First-principles data

Formula & Symmetry & System & Functional & Result \\
\hline
monoclinic NbMoO4 & C2/m & biaxially strained by +1.2% in the (010) plane & r2SCAN & volume 12 Å³/atom \\
orthorhombic Fe5Co6Pt & Pmmm & - & PET-OMat-S (machine-learned potential) & bulk modulus 186 GPa \\
rhombohedral GeSc2Te4 & R-3m & - & rVV10 & theoretical smallest direct gap 1.040 eV \\
ScBiTa2O4S4 & - & sheet & PBEsol & theoretical band gap 1.8 eV \\
hexagonal RuIr & P-6m2 & - & r2SCAN & volume 14 Å³/atom \\
rhombohedral ordered Hf0.5Zr0.5N & R-3m & biaxially strained by -2.25% in the (0001) plane & PBEsol & density of states within about 0.2 eV of the Fermi level 0.290 states/eV per atom; mean Fermi velocity 8.376 10⁵ m/s; energy relative to the unstrained cell 18.50 meV/atom; mean in-plane stress, positive in tension -11.55 GPa \\
monoclinic Y3Sc2InN6 & Cm & - & PET-OMat-S (machine-learned potential) & bulk modulus 166 GPa \\
tetragonal LaSi2NbO8 & I-4m2 & - & PBE & formation energy -2.8 eV/atom \\